Computed values

| Compound | Symmetry | Functional | Result |
|---|---|---|---|
| Ta5VRhSb | Pmm2 | PBEsol | density of states within about 0.2 eV of the Fermi energy 1.307 states/eV per atom; spin polarization near the Fermi level 2.86 %; Hill shear modulus 77.85 GPa; Young's modulus E in the Hill approximation 208.0 GPa; largest single-site spin moment (m_max) 0.188 Bohr magnetons; isotropic Poisson ratio (VRH) 0.336 |
| trigonal GeIrF6 | P-3 | r²SCAN | net spin moment 0.04 μB per atom |